Simulation summary

| Crystal | Functional | Valence band lineup (MoS2 measured from Al2O3) [eV] | Conduction band lineup (MoS2 measured from Al2O3) [eV] |
|---|---|---|---|
| rhombohedral MoS2(0001) grown on rhombohedral Al2O3(0001), lattice match 2 | r²SCAN+rVV10 with HSE06 band edges | 1.35 | -5.44 |